We ran r2SCAN, by a search for non-collinear orders on Mn2Ir (space group Cmcm) and found that its total magnetization from a noncollinear calculation is 0.00 μB per formula unit.